Calculated properties

[r²SCAN+rVV10] amorphous SiO2 slab terminated with OH at an areal density of 4.1 nm⁻², etch step (*O)2SiF2 + Cl2(g) → (*O)SiClF2 + *OCl (Cl2 breaking the Si-O back bond; once the site has reacted with 1 HF), at the Si that starts bonded to F at 1.57, F at 1.58, O at 1.61 and O at 1.61 Å, whose 1.61 Å bond breaks, 1.45 nm² cell (remark: one patch of a glass that a learned potential made; one site of one small amorphous model; the surface is metastable, as it has a lower form): ZPE correction to the activation energy from the adsorbed state = -0.01 eV, ΔZPE (separated reactants → TS) = 0.00 eV, ZPE correction to the reactant adsorption energy = 0.01 eV, zero-point energy correction to the reaction energy relative to the separated reactants = 0.00 eV
[r²SCAN+rVV10] (001)-(2×1) surface of Si, clean away from the reaction site, reaction SiH2Cl* → SiH2* + Cl* (decomposition of an adsorbed fragment; the group's Cl moves to a surface Si atom that is two bonds from its site, and its Si atom bonds to a surface Si atom that is bonded to its site) at neighbouring atoms of two dimers in one row (Si-SiH2Cl and Si-Cl), 2.36 nm² cell (remark: its electronic state is in doubt): zero-point vibrational energy correction to the barrier height = -0.02 eV, change in zero-point energy on reaction = -0.01 eV
[r²SCAN+rVV10] Si(110) with H termination away from the reaction site, reaction Cl* + H* → HCl(g) (recombinative desorption) at two bonded surface atoms (Ge-Cl and Ge-H), 1.25 nm² cell: zero-point vibrational energy correction to the barrier height = -0.09 eV, zero-point vibrational energy (ZPVE) correction to the reaction energy for forming the separated products = -0.07 eV
[r²SCAN+rVV10] H-Ge(110) surface with each top Ge atom singly terminated, etch step (*Ge)(*GeH)2GeH + HF(g) → (*GeH)2GeHF + *GeH (HF breaking the Ge-Ge back bond), 1.36 nm² cell: ZPE correction to the activation energy from the adsorbed state = -0.03 eV, ΔZPE (separated reactants → TS) = -0.01 eV, ZPE correction to the reactant adsorption energy = 0.03 eV, zero-point energy correction to the reaction energy relative to the separated reactants = 0.00 eV